am-InGaZnO₄, In atom (bonded to 5 O; to 6 O without the defect; 2.20 Å from the defect) at an O vacancy (charge +2; the missing O was bonded to 1 In and 3 Zn; nearest metals Zn at 2.2 Å, In at 2.2 Å, Zn at 2.4 Å, Zn at 2.5 Å and Zn at 3.3 Å) / HSE06 on r2SCAN geometries (remark: such values missed their lab check, which had only other elements; a learned potential made the glass; the sign means little, as η is near 1) / ¹¹⁵In NMR quadrupolar coupling parameter C_Q 154 MHz